With vdW-DF2, we obtain for ZrVBr6 (space group P-31m) (at 1.5 GPa) a maximum spin magnetic moment on a single atom of 2.397 μB.

With HSEsol, we obtain for Cd1 Mn1 O2 Se2 Sr2 (space group Cm) (at the lattice parameters of Sr$_{2}$MnZnO$_{2}$Se$_{2}$) a maximum spin magnetic moment on a single atom of 3.938 μB.

Calculations on Cl4 Fr2 I2 Mn1 (space group I4/mmm) (under biaxial strain of -0.5% in the (001) plane) with TASK yield a maximum spin magnetic moment on a single atom of 3.620 μB.

Calculations on Cl6 Os1 Tl1 (space group R$\bar{3}$m) with PBEsol+SOC yield a maximum spin magnetic moment on a single atom of 1.606 μB and a maximum absolute m$_{orb}$ over all atomic sites of 0.057 μB.

Calculations on ordered CsVBr$_{2.5}$Cl$_{0.5}$ (space group Amm2) with HSE06 (remark: not the ground state) yield a maximum spin magnetic moment on a single atom of 2.645 μB.

Calculations on Cu1 Gd1 O2 (space group P6$_{3}$/mmc) (at 4.5 GPa) with r2SCAN yield a maximum spin magnetic moment on a single atom of 6.906 μB.

Calculations on FrRuF6 (space group R-3) with PBEsol (remark: doubtful: two programs disagree under PBEsol) yield a maximum spin magnetic moment on a single atom of 1.724 μB.

Calculations on B2 Fe1 O6 Tl1 (space group R$\bar{3}$) (at the lattice parameters of InFeB$_{2}$O$_{6}$) with DSH yield a maximum spin magnetic moment on a single atom of 4.399 μB.

Calculations on O4 V1 Zn2 (space group Fd$\bar{3}$m) with SOGGA yield a maximum spin magnetic moment on a single atom of 0.962 μB.

With rVV10, we obtain for Br6 Mg1 V2 (space group C2/m) (at the lattice parameters of MgV$_{2}$Cl$_{6}$) a maximum spin magnetic moment on a single atom of 2.595 μB.

Calculations on CuC$_{4}$N$_{2}$H$_{4}$Cl$_{2}$ (space group C2/m) (at 3 GPa) with rVV10 yield a maximum spin magnetic moment on a single atom of 0.539 μB.

With PBEsol, we obtain for F6 Li1 Mo1 Rb2 (space group Fm$\bar{3}$m) (at the lattice parameters of K$_{2}$LiMoF$_{6}$) a maximum spin magnetic moment on a single atom of 1.870 μB.

Calculations on Fr2MoOI5 (space group I4mm) (-3% uniaxial strain along [110]) with PBEsol+U (remark: not the ground state) yield a maximum spin magnetic moment on a single atom of 1.047 μB.

With LDA, we obtain for MnInGaTe4 (space group I-4) (on the lattice of MgInGaTe4) a maximum spin magnetic moment on a single atom of 3.992 μB.

Calculations on Mo1 O6 Ta1 V2 (space group R3) (at 5 GPa) with r2SCAN+rVV10 (remark: doubtful) yield a maximum spin magnetic moment on a single atom of 2.024 μB.

Calculations on LiNiBr4 (space group I-4) with AM05 yield a maximum spin magnetic moment on a single atom of 1.506 μB.

With PBEsol+U, we obtain for Dy1 Ni2 O6 (space group P$\bar{3}$1m) a maximum spin magnetic moment on a single atom of 5.103 μB.

With PBEsol+SOC, we obtain for Mg5 Ni1 O6 (space group C2/m) a maximum spin magnetic moment on a single atom of 1.521 μB and a maximum absolute m$_{orb}$ over all atomic sites of 0.132 μB.

With LDA, we obtain for K2CrH5 (space group P4/mmm) (remark: not the ground state) a maximum spin magnetic moment on a single atom of 2.676 μB.

With PBEsol+SOC, we obtain for ZnNi2V2O8 (space group Cmce) a maximum spin magnetic moment on a single atom of 1.510 μB and a maximum absolute m$_{orb}$ over all atomic sites of 0.145 μB.

Calculations on NaLaVO4 (space group P4/nmm) (-2.25% uniaxial strain along [001], other dimensions held) with PBEsol (remark: not the ground state) yield a maximum spin magnetic moment on a single atom of 0.364 μB.

With PBEsol, we obtain for Na2 Ni1 O2 (space group P$\bar{3}$m1) a maximum spin magnetic moment on a single atom of 1.012 μB.

Calculations on C5 Cr1 Si3 Ti1 (space group P3m1) (+1% biaxial (0001) strain at constant perpendicular cell length) with r2SCAN yield a maximum spin magnetic moment on a single atom of 1.963 μB, an energy relative to the unstrained structure of 3.440 meV per atom and a mean in-plane stress (negative in compression) of 4.886 GPa.

With WC, we obtain for Cr1 F6 Y1 (space group R$\bar{3}$) (under biaxial strain of -3% in the (0001) plane) a maximum spin magnetic moment on a single atom of 2.690 μB.

With HSE06, we obtain for Fe2 Ga2 S5 (space group P$\bar{3}$m1) (+1.2% [11$\bar{2}$0] uniaxial strain) (remark: not the ground state) a maximum spin magnetic moment on a single atom of 3.631 μB.

With r2SCAN, we obtain for CsOsF$_{6}$ (cesium hexafluoroosmate(V)) (space group R$\bar{3}$) (+3% strain along [1$\bar{1}$00], no Poisson relaxation) a maximum spin magnetic moment on a single atom of 1.676 μB, an energy relative to the unstrained structure of 1.288 meV per atom and a uniaxial stress (tension positive) of 0.738 GPa.

Calculations on F6 Mn1 Rb2 V1 (space group Fm$\bar{3}$m) with LDA yield a maximum spin magnetic moment on a single atom of 4.781 μB.

With optPBE-vdW, we obtain for RbNiAsF6 (space group P3) (on the lattice of RbNiSbF6) a maximum spin magnetic moment on a single atom of 1.661 μB.

Calculations on CoZrF6 (space group R-3) (at 3 GPa) with SCAN+rVV10 yield a maximum spin magnetic moment on a single atom of 2.770 μB.

With HSE06, we obtain for Ga3 In1 Sb5 Ti1 (space group R3m) a maximum spin magnetic moment on a single atom of 1.078 μB.

Calculations on Co2 Mg2 O5 Zn1 (space group Imm2) with HSE06 yield a maximum spin magnetic moment on a single atom of 2.591 μB.

Calculations on Nb1 Sc4 Si4 V3 (space group I$\bar{4}$2m) with PBEsol+SOC (remark: doubtful: the run may have ended in a false, metastable or unconverged electronic or spin state) yield a maximum spin magnetic moment on a single atom of 0.041 μB.